Simulation summary

Compound  Space group  System  measured  Theory  Result
marshite (CuI)  -  -  a = 6.054 Å (zincblende), density 5.62 g/cm³ (marshite, 298 K)  PBE  length of lattice vector a 6.071 Å; calculated density 5.654 g/cm^3; mean distance to the closest neighbouring atom 2.629 Å
Ba2BiTaO6  I4/m  -1.2% uniaxial strain along [001]  -  LDA  length of lattice vector a 5.950 Å; lattice parameter c 8.481 Å; calculated density 8.412 g/cm^3; mean distance to the closest neighbouring atom 2.148 Å; shortest Ba nearest-neighbour distance 2.697 Å; longest Ba–X distance (X = first-shell neighbor) 2.979 Å
ordered Cd$_{0.2}$Zn$_{0.8}$S  R3m, no. 160  +2% [0001] uniaxial strain  -  PBEsol  length of lattice vector a 3.821 Å; lattice parameter c 48.53 Å; calculated density 4.337 g/cm^3; mean distance to the closest neighbouring atom 2.351 Å; shortest Zn nearest-neighbour distance 2.329 Å; longest Zn–X distance (X = first-shell neighbor) 2.345 Å
Si2GeO6  C2  -  -  r²SCAN  length of lattice vector a 8.650 Å; lattice constant b 4.903 Å; lattice parameter c 5.495 Å; calculated density 3.204 g/cm^3; mean distance to the closest neighbouring atom 1.631 Å; ∠(a, c) of the conventional cell 90.57 deg